Calculated properties

a near-interface O dangling-bond defect (O bonded to two Hf) with additional H in a-HfO2/monolayer MoS2 (1.4 Å from interface 2 on the amorphous HfO2 side) was studied in HISS (remark: one site in one model; shallow levels aren't counted; a lower structure may be missing), where its most stable charge state from VBM to CBM of ML MoS2 equals 0.00 e.